cubic InY3N (Pm-3m, no. 221)
functional: r²SCAN
modulus of elasticity in shear: 70 GPa
Young modulus: 167 GPa

tetragonal Hf2CN (P4/mmm, no. 123)
functional: r²SCAN
modulus of elasticity in shear: 205 GPa
Young modulus: 490 GPa